DFT results

At the r2SCAN+rVV10 level, an isolated copper atom adsorbed on pristine monoclinic HfO2(-111) (remark: this method missed its lab check on metal adatoms) shows an Ead, free-atom reference (negative for exothermic adsorption) of -1.669 eV. According to DFT (r2SCAN), N_O in amorphous In-Ga-Zn-O (In:Ga:Zn = 5:1:3) (averaged over sites, Fermi level at EC, chemical potentials from ½N2 and ½O2) (remark: a learned potential made the glass; not checked against measurements, and a related check on crystals missed; a single hole may be bound too weakly) has an energy of formation for charge state 0 of 4.61 eV. According to rev-vdW-DF2//r2SCAN+rVV10, the reaction SiH4(g) → SiH3* + H* (dissociative adsorption) at the two atoms of one dimer (bare Si and bare Si) on clean Si(001)-2×1, with one Sn atom in the nearest like top site that isn't bonded to the site (2.36 nm² cell) (remark: not checked against measurements) has an adsorption energy before reaction (negative if bound) of -0.32 eV and a product energy referenced to the separated reactants of -1.99 eV. At the hybrid DFT (HSE06) level, the (C_Si–F_i) defect complex in Si-I (charge 0, spin 1/2, about Cs symmetry, nucleus: F with 2 Si at 1.75 to 1.83 Å, part of the defect, 1.83 Å from the atom with the most spin) (remark: this charge is never the stable one; probably depends on the cell's size) shows a net spin within the atom's Voronoi cell of 0.021 electrons, a spin-up minus spin-down s occupation in the atom's PAW sphere of 0.002 electrons and an atomic p spin population ρp (PAW sphere) of 0.002 electrons. At the PBE0-D3(BJ)/SMD//B3LYP-D4 level, the Ge–H bond-breaking reaction between the OH⁻ anion and the Ge model cluster GeH(GeH3)2-H with water as solvent (2 additional explicit waters, etchant concentration 1 mol/L, direct mechanism with no adduct formation, alternative to the lowest-energy path located) (remark: this method missed its lab check; ωB97M-V's barriers for Ge and SiGe are far above those from measured etch rates) shows an activation free energy at 25 °C (largest rise from the reactants or any earlier minimum) of 117.8 kJ/mol. According to ωB97M-V//ωB97X-D3(BJ), dissociative electron attachment to gas-phase OsOCl yielding OsO⁻ + Cl (remark: not checked against measurements) has a thermodynamic threshold energy at 0 K of 2.56 eV. According to PBE0-D3(BJ), the gas-phase reaction AsMe2(NMe2) → AsMe2 + NMe2 has an initial-state As-N bond length for the ligand that is lost of 1.858 Å, a total bond order to the leaving ligand (Wiberg-Mayer analysis) of 0.89, an inverse compliance constant of the breaking bond of 274 N/m, a Q_Bader(L), L = leaving ligand, reactant geometry of -0.49 e and a non-ZPE-corrected dissociation energy to fragments in their unrelaxed geometries of 243 kJ/mol. At the r2SCAN+rVV10 level, B_As in monoclinic As2Se3 (space group P21/c, monoclinic) (Wyckoff position 4e, coordinated by 3 Se at 2.42 Å on average) shows a dNN(B–Se) at q = 0 of 1.96 Å and a B displacement from the ideal lattice site, charge state 0 of 0.98 Å. At the hybrid DFT (HSE06) level, Na_Ca in cubic CaF2 (lowest-energy structure taken separately for each charge) (remark: not checked against measurements) shows a relaxation volume for q = +1, EF at the VBM of 6.6 Å³ and a relaxation volume of the defect with charge +1, electron chemical potential at the CBM of 18.8 Å³. According to RPBE on rescaled r2SCAN geometries, Cl trapped at a vacancy in Pd (space group Fm-3m) (vacancies in equilibrium, under 1 bar each of HCl and H2, if no compound forms) (remark: not checked against measurements; run without spin, though r2SCAN would give the crystal moments) has a log₁₀ ceq (dissolved Cl atoms per host atom, T = 100 °C) of -36.8, a log₁₀ ceq (dissolved Cl atoms per host atom, T = 400 °C) of -21.8 and a log₁₀ ceq (dissolved Cl atoms per host atom, T = 800 °C) of -14.8. At the r2SCAN+rVV10 level, wurtzite AlN with Zn on 16.7% of the cation sites and Si on 16.7% of the cation sites (stress-free, one quasi-random Al32Zn8Si8N48 cell) (remark: this method missed its lab check) shows an in-plane optical dielectric constant (perpendicular to c) of 4.47 and an ε∞ parallel to c of 4.66. At the ωB97M-V/C-PCM//B3LYP-D4 level, the aqueous cleavage of the Sn-O bond of Sn(OH)3-OSn(OH)2CH3 (a cluster model of a tin-oxo resist) by water (hydrolytic cleavage in neat water with 3 additional explicit waters) (remark: this method missed its lab check; includes the metal's uptake of water; the metal may hold too few waters; forms with a further bridge, which can be much lower, were left out) shows a Gibbs free energy of association of the separated reactants into the reactant complex at 25 °C of -53.8 kJ/mol, a Gibbs free energy of activation for Sn–O bond cleavage at 25 °C relative to the separated reactants of -13.8 kJ/mol and a G_rel of the product complex (25 °C, reference: infinitely separated reactants) of -14.8 kJ/mol. At the LAK on r2SCAN geometries level, an H atom (neighbours Zn at 1.65 Å (which has 3 O), In at 1.85 Å (4 O); nearest O at 2.74 and 2.88 Å) at interstitial H (charge -1; as H on metal; nearest metals Zn at 1.7 Å, In at 1.9 Å, Ga at 3.1 Å, Ga at 3.4 Å and Zn at 3.4 Å) in low-density a-InGaZnO4 (ρ = 5.53 g/cm³) (remark: such values missed their lab check, which had only other elements; a learned potential made the glass; usually not the lowest form at this charge) shows a C_Q(²H) of 0.081 MHz and a quadrupolar asymmetry of 0.17. According to DFT (r2SCAN), an O atom (bonded to 4 In; 3.77 Å from the defect) at an O vacancy (charge +2; the missing O was bonded to 2 In and 1 Ga; nearest metals Ga at 1.8 Å, In at 2.5 Å, In at 2.6 Å, In at 2.9 Å and In at 3.4 Å) in amorphous In-Ga mixed oxide with a molar In-to-Ga ratio of 2:1 (remark: such values missed their lab check; a learned potential made the glass; includes a lasting rearrangement of the glass) has a ¹⁷O QCC (C_Q) of 3.04 MHz and a quadrupolar asymmetry of 0.51. At the rev-vdW-DF2 level, MoH2Cp2 adsorbed on Mo(321) shows a d_min(Mo_ads-Mo_surf) of 2.78 Å, a nearest-neighbour C_ads–Mo_surf distance of 2.16 Å, a nearest-neighbour H_ads–Mo_surf distance of 1.85 Å, a longest C-C bond length in the adsorbate of 1.52 Å, a r_max(Mo–C), adsorbate-internal bonds of 2.58 Å and a r_max(Mo–H), adsorbate-internal bonds of 1.83 Å. At the PBE0-D3(BJ)//ωB97X-D3(BJ) level, gaseous AsBr2 (name: arsenic dibromide) (remark: not checked against measurements; a ground state's spin is unsure) shows an EA_adiab of 1.79 eV and an anion vertical electron detachment energy (VEDE) of 1.91 eV.